Computed values

BaInGa3 [I4mm]
functional: r2SCAN meta-GGA
ε″ (interband, 3 eV): 17
ε″ (interband, 5 eV): 4.7